Calculated properties

orthorhombic As1 Ca1 Na1 O4 [Pnma, #62], absolute temperature 300 K by r2SCAN -> lattice component of thermal conductivity (κ_l) 3.7 W/(m K), κ_lat without phonon-isotope scattering 3.7 W/(m K), polycrystalline lattice thermal conductivity (100 nm grain size) 2.8 W/(m K), thermal diffusivity due to phonons 1.7 mm²/s, isochoric heat capacity Cv 2.23 MJ/(m³ K), heat-capacity-weighted anharmonic phonon linewidth as a percentage of frequency 2.6
rhombohedral MgSnF₆ (magnesium hexafluorostannate) [R3̄, #148], absolute temperature 600 K by r2SCAN -> cubic-to-harmonic force ratio in percent at classical thermal displacements 27, % of heat-carrying phonon scattering from 4ph processes 21, tunnelling contribution as a percentage of thermal conductivity 16
monoclinic La1 N3 Y2 [C2/m, #12], mobile electrons by r²SCAN+SOC (remark: The undoped crystal's own electrons and holes change the coefficient by 10 μV/K or more up to 10¹⁸ per cm³ at 600 K and up to 10¹⁹ at 900 K, and the second set's often at heavier doping and lower temperature too. Those values hang on the gap, and on giving electrons and holes the same relaxation time. r2SCAN usually makes a gap too narrow. HSE06 gives these bands a gap of 1.04 eV) -> thermopower at room temperature for a doping level of 1e+18 cm⁻³ -439 μV/K, thermopower at room temperature for a doping level of 1e+19 cm⁻³ -248 μV/K, thermopower at room temperature for a doping level of 1e+20 cm⁻³ -92 μV/K, thermopower at room temperature for a doping level of 1e+21 cm⁻³ -23 μV/K
trigonal SrB₁₂H₁₂ (strontium dodecahydro-closo-dodecaborate) [P31c, #159] by r2SCAN -> largest effective e_31 of a substrate-clamped film 0.20 C/m2, maximum thin-film energy harvesting figure of merit 0.91 GPa
hexagonal Ga4 S1 Se3 [P6₃mc, #186] by r²SCAN+rVV10 and r²SCAN -> highest longitudinal piezoelectric constant e 0.01 C/m2, piezoelectric coefficient d_33 maximized over crystal orientation 0.3 pC/N, largest shear piezoelectric strain coefficient 0.4 pC/N, unsigned hydrostatic piezo coefficient d_h 0.2 pC/N, piezoelectric voltage constant g_33 maximized over crystal orientation 6.2 mV m/N, max. thickness-mode k² 0.0 %
MnCo5Al4 [P4/mmm] by PBEsol -> Drude plasma energy ħω_p in the majority-spin channel 2.2 eV, density of states at the Fermi energy in the majority spin channel 0.45 per eV per atom, electron-phonon coupling strength in the majority-spin channel 0.37, majority-spin transport electron-phonon coupling constant 0.34, plasma frequency of the minority-spin carriers 1.8 eV, N(E_F) for minority spin 0.083 per eV per atom
tetragonal Al1 Ga1 Sr1 Te4 [P4/nbm, #125] by HSE06+SOC -> intrinsic Seebeck coefficient at 900 K with DOS scattering -738 μV/K
tetragonal Ag2 B1 Ga1 Se4 [I4̄, #82] by r2SCAN -> Raman shift of the strongest line 180 cm^-1, percent of the area under the Raman spectrum due to the strongest band 42, absolute Raman scattering efficiency of the strongest line 3400 ×10⁻⁹ per cm per sr, total Raman scattering efficiency 8200 ×10⁻⁹ per cm per sr, mean optical dielectric constant 7.96